First-principles data

amorphous SiO2 with a surface OH density of 4.1 nm⁻², band of the bend of OH bonded to Si (mixed with the Si-O stretch of OH bonded to Si; motion of the slab's own bonds; the highest in wavenumber of 3 such; 2 modes per cell) at the reacting site before the step O-H* + O-Si(nPr)Cl2* → (O)2Si(nPr)Cl* + HCl (earlier: Si(nPr)Cl3 binds at O-H and loses Cl as HCl), supercell cross-section 1.5 nm²
functional: DFT (PBEsol)
remark: such values missed their lab check in r2SCAN+rVV10; one small patch, and a learned potential made the glass
ω_harm (intensity-weighted mean): 1039 1/cm